{"compound": "t-ZrO2:Y (P42/nmc) with 6.25% Y on the cation sublattice and 1.56% charge-compensating V_O on the O sublattice", "system": "Zr30Y2O63 SQS supercell, one configuration, matched to the polar phase's (001) plane at -2% biaxial strain, own lowest-energy orientation", "method": "r2SCAN+rVV10", "remark": "not checked against measurements", "minimum pseudocubic lattice parameter [Å]": 4.975, "intermediate pseudocubic lattice parameter [Å]": 5.139, "longest pseudocubic lattice parameter [Å]": 5.175}
{"compound": "P42/nmc tetragonal ZrO2:(Ga,F), Ga on 12.5% of cation sites, F on 6.25% of anion sites", "system": "cell and ions relaxed to zero stress, single Zr28Ga4O60F4 SQS cell", "method": "PBEsol", "remark": "not checked against measurements", "minimum pseudocubic lattice parameter [Å]": 5.054, "intermediate pseudocubic lattice parameter [Å]": 5.059, "longest pseudocubic lattice parameter [Å]": 5.229}
{"compound": "HfO2 in the monoclinic P21/c phase with cation-site fractions of 6.25% Gd and 3.12% Ce and a compensating O-site vacancy fraction of 1.56%", "system": "cell and ions relaxed to zero stress, single Hf29Gd2CeO63 SQS cell", "method": "PBEsol", "remark": "not checked against measurements", "minimum pseudocubic lattice parameter [Å]": 5.130, "intermediate pseudocubic lattice parameter [Å]": 5.203, "longest pseudocubic lattice parameter [Å]": 5.290}
{"compound": "Yb-doped monoclinic ZrO2 (P21/c) with Yb on 18.8% of cation sites and charge-compensating vacancies on 4.69% of O sites", "system": "cell and ions relaxed to zero stress, single Zr26Yb6O61 SQS cell", "method": "HSE06", "remark": "not checked against measurements; the monoclinic phase is strongly distorted", "minimum pseudocubic lattice parameter [Å]": 5.199, "intermediate pseudocubic lattice parameter [Å]": 5.202, "longest pseudocubic lattice parameter [Å]": 5.334}
{"compound": "monoclinic (P21/c) Hf0.5Zr0.5O2 with Sc on 12.5% of the cation sites and compensating vacancies on 3.12% of the O sites", "system": "clamped to the polar phase's (001) plane at 0% biaxial strain, in its own lowest orientation, one quasi-random Hf14Zr14Sc4O62 cell", "method": "r2SCAN+rVV10", "remark": "not checked against measurements", "minimum pseudocubic lattice parameter [Å]": 5.044, "intermediate pseudocubic lattice parameter [Å]": 5.216, "longest pseudocubic lattice parameter [Å]": 5.280}
{"compound": "lutetium and niobium co-doped tetragonal-phase HfO2 (P42/nmc), at 12.5% and 12.5% of cation sites, respectively", "system": "cell and ions relaxed to zero stress, single Hf24Lu4Nb4O64 SQS cell", "method": "LDA", "remark": "not checked against measurements", "minimum pseudocubic lattice parameter [Å]": 5.021, "intermediate pseudocubic lattice parameter [Å]": 5.038, "longest pseudocubic lattice parameter [Å]": 5.096}
{"compound": "monoclinic (P21/c) HfO2", "system": "clamped to the polar phase's (011) plane at +2% biaxial strain, in its own lowest orientation", "method": "r²SCAN", "remark": "not checked against measurements", "minimum pseudocubic lattice parameter [Å]": 4.902, "intermediate pseudocubic lattice parameter [Å]": 5.035, "longest pseudocubic lattice parameter [Å]": 5.352}
{"compound": "monoclinic ZrO2, space group P21/c, with La on 12.5% and Ta on 12.5% of cation sites", "system": "cell and ions relaxed to zero stress, single Zr24La4Ta4O64 SQS cell", "method": "LDA", "remark": "not checked against measurements", "minimum pseudocubic lattice parameter [Å]": 5.125, "intermediate pseudocubic lattice parameter [Å]": 5.235, "longest pseudocubic lattice parameter [Å]": 5.247}